Calculated properties

* V2MoSi (P42/mmc): r2SCAN+SOC electronic density of states near the Fermi level (within about 0.4 eV) 0.743 states/eV per atom
* Ga5Al3As4Sb4 (Cm), Sn substituting for Sb (site 1 of 4), 1 in 8: r²SCAN (remark: doubtful: the moment doesn't fit the electron count, so bands are partly filled on this k-mesh) total spin moment per cell 0.556 μB, largest local magnetic moment (spin contribution) 0.080 μB
* SrCoSeO6 (P312), (11-20) surface, 9.7 Å film: GGA-PBEsol largest local magnetic moment (spin contribution) 1.480 μB
* In5GaSe4S2 (P3m1), P substituting for S (site 2 of 2), 1 in 6: LDA theoretical energy of the lowest unoccupied state relative to the highest occupied state 0.000 eV
* HfS(110) surface (I41md), 8.3 Å thick: r2SCAN+D3(BJ) CBM depth below vacuum 2.76 eV
* MgScPt(001) surface (Pnma), 8.3 Å thick: HSE06 theoretical band gap Eg 0.00 eV
* BaSrMgPd(11-20) surface (R3m), 9.1 Å thick: GGA-PBEsol electron work function 2.82 eV
* Co2Al5 (P63/mmc): r²SCAN formation energy from the elements -0.42 eV per atom; vs experiment: formation enthalpy -294 kJ/mol (ε)
* Mg2WPd9 (P4/mmm): HISS electronic density of states near the Fermi level (within about 0.4 eV) 0.312 states/eV per atom
* BaGaAlTe4(100) surface (P4/nbm), 8.4 Å thick: BEEF-vdW CBM depth below vacuum 4.11 eV
* Ta3C2N (Ama2): r²SCAN mass per unit volume 13.46 g/cc, mean nearest-neighbour (NN) spacing 2.117 angstrom, unit-cell edge length a 5.910 angstrom, lattice parameter b 9.233 angstrom, c-axis length 5.251 angstrom, mean interatomic distance between nitrogen and its 5 nearest neighbouring atoms 2.167 angstrom
* CoNiSi (Pnma): PBEsol+SOC electronic density of states near the Fermi level (within about 0.4 eV) 0.789 states/eV per atom
* Mn2AlO6, (10-10) film, around 8 Å in thickness, indices relative to the ordered structure's axes, outermost Mn exchanged for Cr: GGA-PBEsol CBM depth below vacuum 6.47 eV
* Au2Cu3InSn6 (Cm), neutral Sn vacancy (next to 4 Cu), 36-atom cell, from the pure elements: r²SCAN (remark: doubtful) ΔEf 0.27 eV
* Y3AgZn2(110) surface (P4/mmm), 10.0 Å thick: r2SCAN+D3(BJ) electron work function 3.48 eV
* Zr4NiCu(100) surface (I422), 13.1 Å thick: LDA (remark: doubtful: the average over energy may be far from the value at the Fermi level itself, and can even change the other way) electronic density of states near the Fermi level (within about 0.2 eV) 1.141 states/eV per atom
* Ba4SiGe (R-3m), (11-20) surface, 8.3 Å film: r²SCAN electron work function 2.44 eV
* CrIr5 (Amm2), Cr_Ir^{0} (site 1 of 5), 36 atoms/cell: r²SCAN average displacement of first-nearest-neighbor atoms away from the defect site -0.035 angstrom, largest displacement magnitude among host-lattice atoms 0.100 angstrom
* VFe2SnPb2 (Amm2): PET-OMat-S (machine-learned potential) formation energy from the elements 0.24 eV per atom
* ordered Hf0.75Ti0.25As (P3m1): GGA-PBEsol V/N 18.7 Å³/atom
* V2Mo2Al3 (R-3m), Vac_Mo^{0}, 28-atom cell, μi = μi(pure element): r²SCAN ΔEf 2.05 eV
* Au2Cu(001) surface (I4/mmm), 22.9 Å thick: TASK (remark: doubtful) electronic density of states near the Fermi level (within about 0.2 eV) 0.229 states/eV per atom
* ordered Cs0.5Na2.5Bi (P3m1): r²SCAN bulk modulus B 13 GPa
* Ta4NbMo5 (P4/mmm), (110) surface, 6.8 Å film: r²SCAN surface energy σ 2.96 J/m^2
* Pt5Cu7 (C2/m): PET-OMat-S (machine-learned potential) GH 53.47 GPa, aggregate Young's modulus Y (VRH) 145.9 GPa, Poisson's ratio (Hill) 0.365, longitudinal wave speed cL in a polycrystal 4.165 km s⁻¹, transverse sound velocity vt of the polycrystalline aggregate 1.922 km s⁻¹, Debye temperature from elastic constants 270.2 K
* MnCoCdSi (P4mm): GGA-PBEsol (remark: without LO-TO splitting) highest-frequency Γ mode without LO–TO splitting 385 cm^-1
* RbAgI2 (I-4m2): HSE06 theoretical minimum direct band gap 3.264 eV, hole conductivity effective mass (directional harmonic mean) 0.706 m_e
* Zr3B4 (Immm): r2SCAN+rVV10 electronic density of states near the Fermi level (within about 0.2 eV) 0.434 states/eV per atom
* Sr3Al2Ge2(010) surface (Immm), 9.6 Å thick: GGA-PBEsol surface energy σ 0.88 J/m^2
* Pd6SnTe2 (P31m), Br_Te, substitution level 1/12: GGA-PBEsol substitution energy 0.94 eV
* BaEuH2Cl2 (Imma): LDA+U (remark: doubtful: it includes the strain energy of another functional's geometry) excess enthalpy over a mechanical mixture of P4/nmm EuHCl and P4/nmm BaHCl 18.78 meV atom⁻¹
* PtAu4Ag (Cmc21), (010) surface, 14.8 Å film: HSE06 (remark: doubtful: it includes the strain energy of another functional's geometry) surface energy σ 0.97 J/m^2